rhombohedral HoTl2RbBr6 (space group R3)
functional: HSE
remark: 4f levels left out
calculated energy gap: 4.81 eV

Li4Cu3FeO8 (space group R-3m)
functional: HSE
calculated energy gap: 2.08 eV